Simulation summary

HSE06 on r²SCAN geometries predicts that an O atom (bonded to 3 In and 1 Ga; 2.28 Å from the defect) at an O vacancy (charge +2; the missing O was bonded to 3 In and 1 Ga; nearest metals Ga at 2.1 Å, In at 2.3 Å, In at 2.4 Å, In at 2.5 Å and Zn at 3.1 Å) in InGaZnO4 with an amorphous structure (remark: such values missed their lab check; a learned potential made the glass; includes a lasting rearrangement of the glass) has a ¹⁷O QCC (C_Q) of 3.09 MHz.